Simulation summary

At the hybrid DFT (HSE06) level, the hafnium–magnesium complex (HfSi–MgSi) in beta-silicon nitride [P63/m] (charge -1, spin 1/2, about Cs symmetry, nucleus: N with 1 Si at 1.69 Å, 1 Hf at 1.98 Å and 1 Mg at 2.01 Å, with the most spin) shows a local p-channel spin population (PAW-sphere projection) of 0.479 electrons.
According to G0W0@ωB97X-D3(BJ)//ωB97X-D3(BJ), gaseous Pt(C2Me2)(CO)2 (name: (2-butyne)dicarbonylplatinum) (remark: not checked against measurements) has an electron binding energy of occupied level 7, numbered downward from the highest with degenerate levels taken together of 14.5 eV, an electron binding energy of occupied level 8, numbered downward from the highest with degenerate levels taken together of 14.8 eV, an electron binding energy of occupied level 9, numbered downward from the highest with degenerate levels taken together of 14.9 eV, an electron binding energy of occupied level 10, numbered downward from the highest with degenerate levels taken together of 14.9 eV, an electron binding energy of occupied level 11, numbered downward from the highest with degenerate levels taken together of 15.9 eV and an electron binding energy of occupied level 12, numbered downward from the highest with degenerate levels taken together of 16.0 eV.
At the DFT (r2SCAN) level, F at the (11-22)[1-100] symmetric tilt boundary in hexagonal close-packed Ru (substitutional at Ru site, 1.06 solute atoms/nm²) shows a d_min(F-Ru) of 2.10 Å, a Bader charge of the F solute of -0.70 e and a segregation-induced normal expansion of the grain boundary, relative to the undecorated boundary of -0.01 Å.
At the ωB97M-V/SMD//B3LYP-D4 level, the second transition state in the aqueous cleavage of the Si-Si bond of SiH2F-SiH3 (a cluster model of silicon) by water (helped by NH3) (3 further explicit waters, etchant at 1 mol/L, associative path; at this point: Si-Si breaks) shows a Wiberg bond index of the Si–Si bond to the leaving group of 0.26, a q_IAO(central Si) of 1.35 e and a charge of the departing Si atom in the intrinsic atomic orbital basis of -0.24 e.